At the r2SCAN level, Rh5Sn(010) surface in Cmmm, #65 (d_slab = 11.6 Å) shows a specific surface energy of 2.61 J/m².